Calculated properties

AlCuZr2 [P4/mmm]; DFT-LDA; ΔEf -0.33 eV per atom
CdPbSSe [R3m]; DFT-LDA; ΔEf -0.44 eV per atom